Computed values

Calculations on C in place of Si at the interface of CoSi2(110) on Si(110) (1.59×10¹⁴ per cm²) with r²SCAN (remark: another sort of site lies lower; the contact is strongly strained; a lone dopant may differ; an idealized interface; this method failed its lab check) yield a segregation energy relative to bulk silicon of -0.21 eV, an E(solute at interface) − E(solute in bulk CoSi2) of -2.18 eV and an E(impurity in CoSi2) − E(impurity in Si) of 1.97 eV.